indium gallium zinc oxide InGaZnO₄ (space group P2/m), defect pair of a W-on-In substitution and Zn on the Ga site, with an ordered cation distribution, In sublattice site surrounded by 6 O at 2.19 Å on average, net spin moment 1 μB when the charge is +1 and 2 μB when it is 0, in a metastable geometry when it is +1
functional: DD-r²SCAN
remark: such barriers missed their lab check, and real ones can be far lower
classical barrier to electron trapping by the defect in charge state +1, from configuration-coordinate curves: 0.02 eV
non-radiative electron-capture barrier by Marcus theory, starting from charge state +1: 0.02 eV
non-radiative hole-capture barrier by Marcus theory, starting from charge state 0: 1.39 eV

bare TiO₂ anatase (101) surface, surface O atom (bonded to 2 Ti, and to In of the adsorbate; level with the adsorbate-free surface's top heavy atom) beside intact adsorbed InMe3, θ = 0.86 nm⁻²
functional: r²SCAN on r²SCAN+rVV10 geometries
ground-state partial charge on O from Bader analysis: -1.13 e
Bader charge of O with the core hole (hole charge included): -0.73 e

clean Rh(111) surface, band of the C-O stretch of CO bonded to Ni and Rh (2 modes per cell) at the reacting site after the step Ni(CO)4 → Ni(CO)3* + CO*, cell covering 1.0 square nanometres
functional: PBEsol
remark: the product may have lower forms
d_avg of the bonds involved in the stretching mode: 1.174 Å

Si–N hydrolysis at SiF₂-NH in cyclic SiF₂NH(SiH₂NH)₂ (silicon nitride cluster model, aq, H₃PO₄-assisted), with 3 extra explicit water molecules and 1 M etchant, via an associative route
functional: LC-ωPBE-D3(BJ)/SMD//B3LYP-D4
remark: this method missed its lab check; ωB97M-V's Si-N barriers are far below those from measured etch rates
maximum Gibbs energy rise from the reactants or any minimum to a later transition state at 25 °C: 80.2 kJ/mol
log₁₀(k_TST/s⁻¹) per bond (25 °C, [etchant] = 1 M): -1.3